{"compound": "AlY₃O₆", "space_group": "R3̄", "system": "electron carriers", "method": "r2SCAN with spin–orbit coupling", "thermopower at 900 K for a doping level of 1e+18 cm⁻³ [μV/K]": -798, "thermopower at 900 K for a doping level of 1e+19 cm⁻³ [μV/K]": -600, "thermopower at 900 K for a doping level of 1e+20 cm⁻³ [μV/K]": -402, "thermopower at 900 K for a doping level of 1e+21 cm⁻³ [μV/K]": -204}
{"compound": "calcite-type AlBO₃", "system": "electron carriers", "method": "r2SCAN with spin–orbit coupling", "thermopower at 900 K for a doping level of 1e+18 cm⁻³ [μV/K]": -697, "thermopower at 900 K for a doping level of 1e+19 cm⁻³ [μV/K]": -499, "thermopower at 900 K for a doping level of 1e+20 cm⁻³ [μV/K]": -304, "thermopower at 900 K for a doping level of 1e+21 cm⁻³ [μV/K]": -130}
{"compound": "NASICON-type CdZr₄P₆O₂₄", "system": "electron carriers", "method": "r2SCAN with spin–orbit coupling", "remark": "The electrons are so heavy that they may hop rather than move in bands, which the calculation assumes", "thermopower at 900 K for a doping level of 1e+18 cm⁻³ [μV/K]": -769, "thermopower at 900 K for a doping level of 1e+19 cm⁻³ [μV/K]": -570, "thermopower at 900 K for a doping level of 1e+20 cm⁻³ [μV/K]": -372, "thermopower at 900 K for a doping level of 1e+21 cm⁻³ [μV/K]": -179}
{"compound": "InSbTe₃", "space_group": "R3m", "system": "electron carriers", "method": "r2SCAN with spin–orbit coupling", "remark": "The undoped crystal's own electrons and holes change the coefficient by 10 μV/K or more up to 10¹⁹ per cm³ at 300 K, up to 10²⁰ at 600 K and up to 10²⁰ at 900 K, and the second set's often at heavier doping and lower temperature too. Those values hang on the overlap, and on giving electrons and holes the same relaxation time. r2SCAN can close a real gap. HSE06 gives these bands a gap of 0.12 eV", "thermopower at 900 K for a doping level of 1e+18 cm⁻³ [μV/K]": -71, "thermopower at 900 K for a doping level of 1e+19 cm⁻³ [μV/K]": -80, "thermopower at 900 K for a doping level of 1e+20 cm⁻³ [μV/K]": -144, "thermopower at 900 K for a doping level of 1e+21 cm⁻³ [μV/K]": -108}